* gaseous TaF5(NH3), name: amminepentafluorotantalum: ωB97M-V without VV10//ωB97X-D3(BJ) (remark: not checked against measurements) static electronic polarizability (αxx + αyy + αzz)/3 7.76 Å^3
* freestanding Hf0.5Zr0.5O2 membrane with (-111) faces and 3 cation layers, derived from the monoclinic P21/c polymorph, Hf and Zr in alternate planes, with 4 × (O replaced by 2 F) on each face per 44 Å² cell: r2SCAN+rVV10 (remark: not checked against measurements) mean bond length in cation plane 1 from each surface, averaged over both sides 2.104 Å, mean bond length in cation plane 2 from each surface, averaged over both sides 2.127 Å
* Cr(C6H5N3)(OH)(H2O)4²⁺ (aq), octahedral, quartet, ligand bound by 1 ring N, protonated at ring N; ligand, in any protonation state: benzotriazole: B3LYP-D4/C-PCM with 12 explicit outer waters mean length of the bonds between Cr and the ligand's endocyclic N 2.050 Å, mean Cr–O(hydroxo) distance 1.911 Å, mean Cr–O(aqua) distance 2.031 Å, number of H-bonds donated by the solute to the outer waters 10, nHB accepted from outer-shell waters 4
* 2H-MoS2, point defect Ru_Mo, in the growth that favours it most, with chemical potentials relative to the elements of -2.21 eV for Ru and -2.97 eV for Mo: r2SCAN+rVV10 with HSE06 band edges (remark: not checked against measurements) charge-state +2 formation energy (EF at the VB maximum) 1.69 eV, charge-state +1 formation energy (EF at the VB maximum) 1.71 eV, charge-state 0 formation energy (EF at the VB maximum) 2.26 eV, energy of defect formation with the Fermi level at the gap centre 2.26 eV
* Si3H8(ads) → SiH3SiHSiH3(ads) + H(ads) on hexagonal MoSi2(10-11) (Si termination): RPBE//rev-vdW-DF2 (remark: the saddle is mainly another motion than the bond's breaking; the reactant is unbound in this method, so this means little) forward activation barrier from the adsorbed reactant 0.37 eV
* amorphous mixed oxide of indium, gallium and zinc in the atomic proportions 2:2:1, O atom (bonded to 2 In, 1 Ga and 1 Zn at 1.92 to 2.28 Å), defect-free, quenched sample 1: r2SCAN with semicore states (remark: such values missed their lab check; a learned potential made the glass) ¹⁷O quadrupolar coupling constant C_Q 3.66 MHz
* aqueous half-reaction [Cu(H3SiO4)(H2O)5]⁺ + e⁻ ⇌ [Cu(H3SiO4)(H2O)] + 4 H2O, ligand, in any protonation state: silicate: ωB97M-V/SMD//B3LYP-D4 with no outer waters and a literature proton hydration energy (remark: this method missed its lab check; the method's mean absolute error on like measurements is 0.49 V) standard electrode potential relative to the standard hydrogen electrode (SHE) 0.70 V
* the aqueous reaction H2O + [PH(O)2F]⁻ → HF + [PH(O)2(OH)]⁻, undissociated molecules at 1 mol/L in pure water, no explicit solvent: ωB97M-V/SMD//B3LYP-D4 (remark: checked against only a few measurements; the continuum hydrates HF too weakly) reaction free energy at 25 °C 30.7 kJ mol⁻¹, change in electronic energy on reaction 37.6 kJ mol⁻¹